First-principles data

Ca on Al's site in InAl3P4 (space group P-43m) (an ordered alloy, with the pure elements as reservoirs) was studied in r²SCAN with HSE06 band edges (remark: not converged with the cell's size; not checked against measurements), where its midgap formation energy equals 0.69 eV and its stable charge state q at midgap E_F equals -1 e.